palladium (Pd) in No. 225, S at an interstitial site (S_i), most favorable position, S 6-fold coordinated by Pd by r2SCAN (remark: run without spin, though r2SCAN would give the crystal moments) → Bader charge of S -0.02 e, Bader volume of S 10.4 Å³
adsorbate-free W (110) facet, S atom (in C6H13S; bonded to C, and to 3 W of the surface) of reacted HexSH (split into C6H13S (on W) and H (on W)), areal coverage of 0.88 per square nanometer by r²SCAN on r²SCAN+rVV10 geometries (remark: other products may be lower) → Bader charge of S (ground state) -0.71 e, Bader charge of S (with the core hole, counting its charge) -0.60 e, adsorbate's gain of Bader electrons with the core hole (which overstates the charge transfer) 0.80
α-quartz silicon(IV) oxide in No. 154, P-S pair (P_Si–S_O), charge +1, atom: S with 1 P at 2.00 Å and 1 Si at 2.13 Å, part of the defect by r2SCAN → Bader charge of S (ground state) -0.98 e
2H-tungsten(IV) sulfide, vacancy-vacancy pair (V_W–V_W), 2H, expt. lattice, 0 charge state by r2SCAN → Bader charge of S (one atom 0.9 Å from the defect's centre) -0.15 e, Bader charge of S (one atom 1.8 Å from the defect's centre) -0.21 e, Bader charge of W (one atom 2.5 Å from the defect's centre) 1.49 e, Bader charge of S (one atom 2.8 Å from the defect's centre) -0.60 e, Bader charge of S (one atom 3.0 Å from the defect's centre) -0.63 e, Bader charge of S (one atom 3.3 Å from the defect's centre) -0.56 e
clean TiN(100), S atom (bonded to H and C, and to Ti of the surface) of intact adsorbed HexSH, areal coverage of 0.86 per square nanometer by r²SCAN on r²SCAN+rVV10 geometries → Bader charge of S (ground state) -0.06 e, Bader charge of S (with the core hole, counting its charge) -0.19 e, adsorbate's gain of Bader electrons with the core hole (which overstates the charge transfer) 0.88
wurtzite zinc monoxide in No. 186, Ag-S pair (Ag_Zn–S_O), charge -1, atom: S with 3 Zn at 2.22 to 2.23 Å and 1 Ag at 2.45 Å, part of the defect by r2SCAN → Bader charge of S (ground state) -0.95 e
CdTe in F-43m, S on Te's site at the intrinsic stacking fault on (111), charge 0 by r2SCAN → Bader charge of S (on the site nearest the fault plane) -0.94 e, distance from S to its nearest atom (on the site nearest the fault plane) 2.605 Å, Bader charge of S (far from the fault) -0.93 e, distance from S to its nearest atom (far from the fault) 2.603 Å, relaxation volume (far from the fault) -22.8 Å³
2H-MoS2 in P63/mmc, O on S's site next to a vacancy of Mo, 2H polytype, at the measured lattice, charge -2 by r2SCAN → Bader charge of S (one atom 2.1 Å from the defect's centre) -0.25 e, Bader charge of Mo (one atom 2.3 Å from the defect's centre) 1.57 e, Bader charge of Mo (one atom 2.4 Å from the defect's centre) 1.45 e, Bader charge of S (one atom 2.4 Å from the defect's centre) -0.61 e, Bader charge of S (one atom 2.6 Å from the defect's centre) -0.26 e, Bader charge of S (one atom 2.9 Å from the defect's centre) -0.61 e
carborundum (SiC) in No. 186, S_Si at the (0001) double Shockley stacking fault (2SSF) of type (6,2), 4H polytype, Zhdanov symbol read towards the Si-terminated face, charge state q = 0 by r²SCAN (VASP) → Bader charge of S (on the site nearest the fault plane) 0.1 e, shortest S-C distance (on the site nearest the fault plane) 1.800 Å, displacement of S off its site (on the site nearest the fault plane) 0.52 Å, Bader charge of S (far from the fault) 0.3 e, shortest S-C distance (far from the fault) 1.804 Å, displacement of S off its site (far from the fault) 0.25 Å
InAs in F-43m, S on As's site at the intrinsic stacking fault on (111), charge +1 by r²SCAN (VASP) → Bader charge of S (on the site nearest the fault plane) -0.9 e, shortest S-In distance (on the site nearest the fault plane) 2.689 Å, displacement of S off its site (on the site nearest the fault plane) 0.00 Å, Bader charge of S (far from the fault) -0.9 e, shortest S-In distance (far from the fault) 2.691 Å, displacement of S off its site (far from the fault) 0.00 Å
hydroxylated monoclinic ZrO2(-111), with 4.5 bridging OH per nm², S atom (in CH3O3S; bonded to 3 O and C) of reacted MeSO3H (split into CH3O3S (on Zr) and H (on O)), coverage 0.75 per nm² by r²SCAN on r²SCAN+rVV10 geometries (remark: other products may be lower) → Bader charge of S (ground state) 3.22 e, Bader charge of S (with the core hole, counting its charge) 2.37 e, adsorbate's gain of Bader electrons with the core hole (which overstates the charge transfer) 0.16
hydroxylated monoclinic HfO2(-111), with 2.3 terminal OH and 2.3 bridging OH per nm², S atom (bonded to 2 H, and to Hf of the surface; donating an H bond to O) of intact adsorbed H2S, coverage 0.76 per nm² by r²SCAN on r²SCAN+rVV10 geometries → Bader charge of S (ground state) -0.28 e, Bader charge of S (with the core hole, counting its charge) -0.19 e, adsorbate's gain of Bader electrons with the core hole (which overstates the charge transfer) 0.25
gaseous thionyl chloride (SOCl2), S atom (bonded to O and 2 Cl), isolated, in vacuum by r²SCAN on r²SCAN+rVV10 geometries → Bader charge of S (ground state) 1.71 e, Bader charge of S (with the core hole, counting its charge) 1.42 e
titanium disilicide (TiSi2) in No. 70, migration of the S interstitial, in its equilibrium configuration S kicks out a host Si and occupies its site, at the rate-limiting transition state for 3D diffusion, S coordinated by 4 Si and 5 Ti, host Si displaced off-lattice by r2SCAN → Bader charge of S -1.64 e, Bader volume of S 17.7 Å³
Mo(110)-(2×1) with 0.5 ML of O in threefold hollow sites, S atom (in CH3O3S; bonded to 3 O and C) of reacted MeSO3H (split into CH3O3S (on Mo) and H (on O)), areal coverage of 0.89 per square nanometer by r²SCAN on r²SCAN+rVV10 geometries (remark: other products may be lower) → Bader charge of S (ground state) 3.14 e, Bader charge of S (with the core hole, counting its charge) 2.23 e, adsorbate's gain of Bader electrons with the core hole (which overstates the charge transfer) 0.46
clean NiSi(010) (Pnma setting, b the shortest axis), S atom (in CH3S; bonded to C, and to 2 Si of the surface) of reacted MeSH (split into CH3S (on Si) and H (on Si)), areal coverage of 0.89 per square nanometer by r²SCAN on r²SCAN+rVV10 geometries (remark: the thin slab distorts; the surface is metastable, as it has a lower form; other products may be lower) → Bader charge of S (ground state) -0.71 e, Bader charge of S (with the core hole, counting its charge) -0.50 e, adsorbate's gain of Bader electrons with the core hole (which overstates the charge transfer) 0.57